First-principles data

| formula | symmetry | case | functional | result |
|---|---|---|---|---|
| monoclinic indium antimony telluride | C2/m, monoclinic | P-for-Te substitution (PTe), 1 out of 10 | GGA-PBEsol | average DOS within approximately ±0.4 eV of the Fermi level 0.305 states/eV per atom |
| MgPd2Ga | Fm-3m | neutral Ga vacancy, 32-atom cell | HSE | average DOS within approximately ±0.4 eV of the Fermi level 0.332 states/eV per atom |
| trigonal Nb₂CSSe | P3m1, trigonal | Si-for-C substitution (SiC), 1 out of 7 | rVV10 | average DOS within approximately ±0.4 eV of the Fermi level 0.314 states/eV per atom |
| tetragonal AlGaMn | P4₂/mmc, tetragonal | - | GGA-PBEsol | average DOS within approximately ±0.4 eV of the Fermi level 0.567 states/eV per atom; degree of spin polarisation around E_F 3.20 %; maximum atom-resolved spin moment 1.350 Bohr magnetons |